{"formula": "BN", "sg": "F-43m", "case": "interstitial H next to interstitial H, charge +1, spin 1/2, about C3v symmetry, nucleus: B with 2 H at 1.31 to 1.42 Å and 3 N at 1.50 to 1.51 Å, 1.31 Å from the atom with the most spin", "xc": "DFT-HSE06", "remark": "this charge is never the stable one; in a test radical the isotropic part was over 25% off the all-electron value", "isotropic hyperfine parameter a for ¹¹B [MHz]": 39.9, "¹¹B anisotropic hyperfine constant b (A∥ = a + 2b) [MHz]": 26.1}